DFT results

AuAgF6 in P312; SevenNet-0 (machine-learned potential); min. optical phonon freq. at Γ (imag. as negative) 73.73 cm^-1
Ir1 Pt1 Sr2 in R3m; PET-OMat-S (machine-learned potential); min. optical phonon freq. at Γ (imag. as negative) 77.91 cm^-1
Ga2 Sr1 in P6/mmm, +4.5% strain along [1-100], no Poisson relaxation; DFT-r2SCAN (remark: doubtful); min. optical phonon freq. at Γ (imag. as negative) 65.89 cm^-1
Co1 Pd7 in I4/mmm; PET-OMat-S (machine-learned potential); min. optical phonon freq. at Γ (imag. as negative) 99.35 cm^-1